Simulation summary

We ran PBEsol on auricupride (AuCu3) and found that its density of states within about 0.4 eV of the Fermi level is 0.295 states/eV per atom. When Hf substituting for Zr in ZrWC (space group P3m1) (1 in 9) is calculated with PBEsol, the density of states within about 0.4 eV of the Fermi level is 0.565 states/eV per atom. When Ga3AsSb2 (space group #156) is calculated with r²SCAN+rVV10 (remark: doubtful), the density of states within about 0.4 eV of the Fermi level is 0.039 states/eV per atom. When a neutral Al-on-Cu antisite defect in Al3CuPt (space group #156) (30-atom cell) is calculated with LDA, the density of states within about 0.4 eV of the Fermi level is 0.253 states/eV per atom. When a neutral missing Si atom (4-fold site) in Si2CGe (space group #186) (32-atom cell) is calculated with WC, the density of states within about 0.4 eV of the Fermi level is 0.185 states/eV per atom. When a neutral Cd interstitial in BaCd2Sb2 (space group P-3m1) (30-atom cell) is calculated with PBEsol, the density of states within about 0.4 eV of the Fermi level is 0.125 states/eV per atom. We ran r²SCAN on a neutral Sb vacancy (site 2 of 5) in In2Ga4AsSb5 (space group Pm) (24-atom cell) and found that its density of states within about 0.4 eV of the Fermi level is 0.147 states/eV per atom. We ran LDA on cesium superoxide (space group #139) (under -2% of biaxial strain in the (001) plane) and found that its density of states within about 0.4 eV of the Fermi level is 1.407 states/eV per atom. We ran PBE on AlZrB4 (space group #47) (under +1% of biaxial strain in the (001) plane ({10-10} on the underlying hexagonal axes)) and found that its density of states within about 0.4 eV of the Fermi level is 0.173 states/eV per atom. When Cd-site Al in CdPbTe2 (space group #166) (14.3% Al) is calculated with r²SCAN+SOC, the density of states within about 0.4 eV of the Fermi level is 0.158 states/eV per atom. When VHf2N3 (space group #164) is calculated with MS2, the density of states within about 0.4 eV of the Fermi level is 0.447 states/eV per atom. When a neutral missing Zr atom in D022 zirconium trialuminide (36-atom cell) is calculated with r²SCAN+rVV10, the density of states within about 0.4 eV of the Fermi level is 0.348 states/eV per atom. When Sn-site Ga in SnHgMg6 (space group #123) (1 in 4) is calculated with PW91, the density of states within about 0.4 eV of the Fermi level is 0.390 states/eV per atom. When ordered Hf0.5Zr0.5N (space group #187) is calculated with PBE, the density of states within about 0.4 eV of the Fermi level is 0.242 states/eV per atom. We ran r²SCAN+rVV10 on VNbO4 (space group Pmn21) and found that its density of states within about 0.4 eV of the Fermi level is 0.385 states/eV per atom, its spin polarisation near the Fermi level is 62.71 % and its largest spin moment on one atom is 1.561 μB. We ran LDA (VWN) on CoRh (space group #187) and found that its density of states within about 0.4 eV of the Fermi level is 1.344 states/eV per atom, its spin polarisation near the Fermi level is -0.54 % and its largest spin moment on one atom is 1.754 μB. We ran vdW-DF-C09 on Ni4TaTi (space group #216) and found that its density of states within about 0.4 eV of the Fermi level is 1.281 states/eV per atom and its largest spin moment on one atom is 0.001 μB. When platinum diarsenide (space group #164) is calculated with PBE, the density of states within about 0.4 eV of the Fermi level is 0.429 states/eV per atom. When Si-site P (site 4 of 5) in ordered Sn0.375Si0.625 (space group #156) (1 in 20) is calculated with PBE (remark: doubtful), the density of states within about 0.4 eV of the Fermi level is 0.226 states/eV per atom. We ran PBE on gray antimony (Sb) and found that its density of states within about 0.4 eV of the Fermi level is 0.220 states/eV per atom. When a neutral missing Se atom in ReHfS2Se2 (space group #187) (24-atom cell) is calculated with PBE+D3(BJ), the density of states within about 0.4 eV of the Fermi level is 0.534 states/eV per atom. We ran revPBE on TaNbB4 (space group Immm) and found that its density of states within about 0.4 eV of the Fermi level is 0.330 states/eV per atom. We ran LAK on Mn-site Hf in manganese diboride (space group #191) (1 in 8) and found that its density of states within about 0.4 eV of the Fermi level is 0.172 states/eV per atom, its spin polarisation near the Fermi level is -29.09 %, its net spin moment of the cell is 2.698 μB and its largest spin moment on one atom is 3.208 μB. When a neutral As-on-P antisite defect in InBPAs (space group #156) (36-atom cell) is calculated with revTPSS, the density of states within about 0.4 eV of the Fermi level is 0.099 states/eV per atom.